DFT results

Measurements on LiInSe2 (Pna21) find a band gap of 2.85 eV. We ran DFT-LDA on LiInSe₂ [P3m1, No. 156] (remark: doubtful: the gap is so narrow that the bands may be crossed or inverted) and found that its calculated Eg (direct) is 0.050 eV.